Crystal; Space group; System; Functional; Remark; Result
rhombohedral ZnInGaO4; R3m, no. 160; Fe on the Ga site; DD-RSH-CAM; -; "distance from the Fe atom to its nearest neighbour, O (charge +1) 1.85 Å; displacement of the Fe atom from the lattice site (charge +1) 0.25 Å; distance from the Fe atom to its nearest neighbour, O (charge 0) 1.93 Å; displacement of the Fe atom from the lattice site (charge 0) 0.00 Å"
α-Ga2O3; R-3c; Fe on Ga's site; r²SCAN; this charge state isn't settled; "distance from the Fe atom to its nearest neighbour, O (charge +1) 1.83 Å; displacement of the Fe atom from the lattice site (charge +1) 0.06 Å"
WO3; P21/c; Fe on W's site; r²SCAN; this charge state isn't settled; "distance from the Fe atom to its nearest neighbour, O (charge +2) 1.67 Å; displacement of the Fe atom from the lattice site (charge +2) 0.64 Å; distance from the Fe atom to its nearest neighbour, O (charge -1) 1.67 Å; displacement of the Fe atom from the lattice site (charge -1) 0.10 Å; distance from the Fe atom to its nearest neighbour, O (charge -3) 1.85 Å; displacement of the Fe atom from the lattice site (charge -3) 0.04 Å"
t-ZrO2; -; interstitial Fe atom; r²SCAN; this charge state isn't settled; distance from the Fe atom to its nearest neighbour, O (charge +2) 1.95 Å
tausonite (SrTiO3); -; Fe on the Sr site; HSE06; -; "distance from the Fe atom to its nearest neighbour, O (charge +2) 1.87 Å; displacement of the Fe atom from the lattice site (charge +2) 1.11 Å; distance from the Fe atom to its nearest neighbour, O (charge +1) 1.94 Å; displacement of the Fe atom from the lattice site (charge +1) 1.03 Å; distance from the Fe atom to its nearest neighbour, O (charge 0) 2.07 Å; displacement of the Fe atom from the lattice site (charge 0) 0.88 Å"
rutile SnO2; P42/mnm, no. 136; interstitial Fe atom; DD-RSH-CAM; this charge state isn't settled; "distance from the Fe atom to its nearest neighbour, O (charge +3) 1.87 Å; distance from the Fe atom to its nearest neighbour, O (charge +2) 1.91 Å"
tetragonal HfO2; -; interstitial Fe atom; HSE06; -; "distance from the Fe atom to its nearest neighbour, O (charge +6) 1.76 Å; distance from the Fe atom to its nearest neighbour, O (charge +3) 1.86 Å; distance from the Fe atom to its nearest neighbour, O (charge +2) 1.97 Å; distance from the Fe atom to its nearest neighbour, O (charge +1) 2.11 Å; distance from the Fe atom to its nearest neighbour, O (charge 0) 2.10 Å"
cubic MgO; Fm-3m, no. 225; Fe on the Mg site; DD-RSH-CAM; -; "distance from the Fe atom to its nearest neighbour, O (charge +2) 1.93 Å; displacement of the Fe atom from the lattice site (charge +2) 0.13 Å; distance from the Fe atom to its nearest neighbour, O (charge +1) 2.04 Å; displacement of the Fe atom from the lattice site (charge +1) 0.00 Å; distance from the Fe atom to its nearest neighbour, O (charge 0) 2.10 Å; displacement of the Fe atom from the lattice site (charge 0) 0.00 Å"
c-In2O3; -; Fe on the In site, site 8a, first coordination shell 6 × O, average site–O distance 2.18 Å; DD-RSH-CAM; this charge state isn't settled; "distance from the Fe atom to its nearest neighbour, O (charge +3) 1.97 Å; displacement of the Fe atom from the lattice site (charge +3) 0.19 Å; distance from the Fe atom to its nearest neighbour, O (charge +1) 1.97 Å; displacement of the Fe atom from the lattice site (charge +1) 0.14 Å; distance from the Fe atom to its nearest neighbour, O (charge 0) 2.08 Å; displacement of the Fe atom from the lattice site (charge 0) 0.00 Å"
alpha-quartz SiO2; P3221, no. 154; Fe on the Si site; DD-RSH-CAM; -; "distance from the Fe atom to its nearest neighbour, O (charge +2) 1.71 Å; displacement of the Fe atom from the lattice site (charge +2) 0.09 Å; distance from the Fe atom to its nearest neighbour, O (charge +1) 1.75 Å; displacement of the Fe atom from the lattice site (charge +1) 0.30 Å; distance from the Fe atom to its nearest neighbour, O (charge 0) 1.79 Å; displacement of the Fe atom from the lattice site (charge 0) 0.14 Å"
tetragonal PbTiO3; P4mm; interstitial Fe; r²SCAN; this charge state isn't settled; "distance from the Fe atom to its nearest neighbour, O (charge +4) 1.80 Å; distance from the Fe atom to its nearest neighbour, O (charge +3) 1.81 Å; distance from the Fe atom to its nearest neighbour, O (charge +2) 1.87 Å; distance from the Fe atom to its nearest neighbour, O (charge +1) 1.88 Å; distance from the Fe atom to its nearest neighbour, O (charge 0) 1.94 Å"
anatase TiO2; I41/amd, no. 141; Fe on the Ti site; DD-RSH-CAM; -; "distance from the Fe atom to its nearest neighbour, O (charge -1) 1.99 Å; displacement of the Fe atom from the lattice site (charge -1) 0.00 Å; distance from the Fe atom to its nearest neighbour, O (charge -2) 1.98 Å; displacement of the Fe atom from the lattice site (charge -2) 0.00 Å"